TaNbP2 (Pmm2) was studied in PBEsol, where its cell volume per atom equals 15.6 A^3/atom.